DFT results

Crystal & Case & Functional & Remark & lg(k/s⁻¹) for the reaction starting from the adsorbed state, 250 °C \\
\hline
a-SiO$_{2}$ with an OH site density of 4.1 sites/nm² & reaction O-H* + HfCp2Cl2 → O-Hf(C5H5)Cl2* + CpH (HfCp2Cl2 = dichlorobis(cyclopentadienyl)hafnium) at a full inhibitor layer of (dimethylamino)trimethylsilane (bound by SiMe3(NMe2) + H* → SiC3H9* + C2H7N; 2.8 per nm²), A = 1.45 nm², P = 10 Pa & transition-state theory on rev-vdW-DF2//r2SCAN+rVV10 & not checked against measurements; a higher saddle may lie on the way; a spectator ligand has slipped on or left its metal; one patch of a glass that a learned potential made; the slab has a lower form; with estimated vibrations & -26.3 \\